formula  space group  theory  remark  result
tetragonal Sr4CuZnW2O12  P4/m  r²SCAN  -  distance to the next valence band of its spin 0.66 eV
cubic NbCoRhIn  F-43m  r²SCAN  -  mean Bader basin volume (Nb) 14.1 Å³; mean Bader basin volume (Co) 13.6 Å³; mean Bader basin volume (Rh) 18.9 Å³; mean Bader basin volume (In) 15.8 Å³
TbYbS3  Cmcm  r²SCAN  -  net moment without the 4f moments of Tb 0.00 μB per formula unit
monoclinic Bi5V2O12  C2  r²SCAN+U  -  Neel temperature 3.2 K; mean field temperature 8.0 K; Curie Weiss temperature -2.9 K; magnon bandwidth 5.5 meV; fastest magnon speed 3.2 km/s
tetragonal MgIr2Ge2  P4/nmm  r²SCAN  -  width of hyperbolic range 0.00 eV; mean interband ε2 from 800 to 2500 nm 31
Rb2HgSe2  Ibam  r²SCAN+rVV10  -  elastic constant (C11) 34.6 GPa; elastic constant (C12) 18.3 GPa; elastic constant (C13) 15.6 GPa; elastic constant (C22) 40.8 GPa; elastic constant (C23) 11.0 GPa; elastic constant (C33) 34.3 GPa
hexagonal LaPtSn  P-62m  r²SCAN  -  states at the Fermi level 0.27 per eV per atom
orthorhombic Sr3Pt2Au  Cmmm  r²SCAN  -  mean Bader basin volume (Sr) 18.2 Å³; mean Bader basin volume (Pt) 33.0 Å³; mean Bader basin volume (Au) 32.2 Å³
monoclinic TlFeVS3  P2_1/m  r²SCAN  -  electrons per atom (filled shells, Tl 6s) 1.9; band centre from the valence band top (filled shells, Tl 6s) -5.02 eV; electrons per atom (filled shells, Tl 6p) 0.9; electrons per atom (filled shells, Fe 3d) 6.4; band centre from the valence band top (filled shells, Fe 3d) -3.67 eV; electrons per atom (filled shells, V 3d) 3.7
orthorhombic Ba2Pt5Ge4  Cmce  r²SCAN  -  electrons per atom (filled shells, Ge 4p) 3.0; band centre from the Fermi level (filled shells, Ge 4p) -3.91 eV
orthorhombic Mg3Pt2Ga  Ibam  r²SCAN  -  states at the Fermi level per eV per atom of its element (Pt 5d) 0.22; states at the Fermi level per eV per atom of its element (Ga 4s) 0.098; states at the Fermi level per eV per atom of its element (Ga 4p) 0.59
hexagonal NbIrP  P-62m  r²SCAN  -  elastic constant (C11) 404 GPa; elastic constant (C12) 208 GPa; elastic constant (C13) 188 GPa; elastic constant (C33) 324 GPa; elastic constant (C44) 119 GPa
monoclinic ScMo5  C2/m  r²SCAN  -  interband ε2 (0.5 eV) 90; interband ε2 (0.75 eV) 64; interband ε2 (1 eV) 46; interband ε2 (1.25 eV) 40; interband ε2 (1.5 eV) 38; interband ε2 (2 eV) 33
monoclinic RbZn2InCl6  C2/c  r²SCAN+rVV10  -  electrons per atom (filled shells, Rb 4p) 6.0; band centre from the valence band top (filled shells, Rb 4p) -9.57 eV; electrons per atom (filled shells, Zn 3d) 10; band centre from the valence band top (filled shells, Zn 3d) -5.96 eV; electrons per atom (filled shells, In 5s) 1.9; band centre from the valence band top (filled shells, In 5s) -1.77 eV
PbY5Te4  I4/m  r²SCAN+rVV10  -  nearest neighbours (Pb–Y) 3.03 Å; nearest neighbours (Y–Te) 3.08 Å
monoclinic Ti5MoN6  C2/m  r²SCAN  -  bulk modulus 307 GPa
tetragonal VMn2Zn  P4/mmm  r²SCAN  -  mean Bader basin volume (V) 12.4 Å³; mean Bader basin volume (Mn) 13.9 Å³; mean Bader basin volume (Zn) 14.7 Å³
cubic MnPdAuAl  F-43m  r²SCAN  -  states at Fermi level with spin-orbit coupling 0.36 per eV per atom
hexagonal CoAl2  P-62m  r²SCAN  -  resistivity times mean free path along worst axis 24.1 ×10⁻¹⁶ Ω m²
triclinic C28H16Cu2FeN12  P-1  r²SCAN+rVV10  -  mean Bader charge (Fe) 1.41 e; mean Bader charge (Cu) 0.67 e; mean Bader charge (C) 0.41 e; mean Bader charge (N) -1.34 e; mean Bader charge (H) 0.12 e
Sc2Ni15Ir2  R-3m  r²SCAN  -  resistivity times mean free path along worst axis 15.7 ×10⁻¹⁶ Ω m²; spin polarisation of current 48 %
tetragonal La2Pd4CuAs3  P-4m2  r²SCAN  -  quadrupole coupling size (Cu) 18.0 MHz; highest NQR line (Cu) 8.99 MHz
tetragonal MgTi2Pt3  P4/mmm  r²SCAN  -  colour CIELAB (L*) 80; colour CIELAB (a*) 1; colour CIELAB (b*) 8; colour CIELAB (C*) 8
orthorhombic RbPbClF2  Cmcm  r²SCAN  -  field gradient Vzz (Cl) 0.049 ×10²¹ V/m²; field gradient's asymmetry (Cl) 0.69; quadrupole coupling size (Cl) 0.097 MHz; highest NQR line (Cl) 0.052 MHz; field gradient Vzz (F) 5.41 ×10²¹ V/m²; field gradient's asymmetry (F) 0.62
Ce2NpTaN6  P21/c  r²SCAN  -  states at the Fermi level 0.66 per eV per atom
tetragonal TiV2PtN  P4/mmm  r²SCAN  -  net moment 0.00 μB/atom
tetragonal SrIr2Sn2  I4/mmm  r²SCAN  -  resistivity times mean free path along worst axis 13.7 ×10⁻¹⁶ Ω m²
tetragonal Zr5VSb2  I4/mcm  r²SCAN + spin-orbit coupling  -  magnetic anisotropy constant 0.056 MJ/m³; magnetic anisotropy energy 0.061 meV per magnetic atom
tetragonal Pt5CuAg2  I4/mmm  r²SCAN  metallic, and in good metals electrons carry most of the heat  electronic thermal conductivity by Wiedemann Franz at 300 K 93 W/(m K); bulk over shear modulus 3.50; longitudinal sound speed 4.01 km/s; transverse sound speed 1.83 km/s; mean sound speed 2.06 km/s; Debye temperature 247 K; minimum lattice thermal conductivity 0.69 W/(m K)
orthorhombic CdInBr3  Pnma  r²SCAN+rVV10  -  bulk modulus 22 GPa
orthorhombic RbSr2OsO5  Immm  r²SCAN  -  volume 15.4 Å³/atom
tetragonal ordered HgBr0.5Cl0.5  I4mm  HSE06  -  calculated least direct gap 3.74 eV; calculated band gap with spin-orbit coupling 2.98 eV; calculated least direct gap with spin-orbit coupling 3.75 eV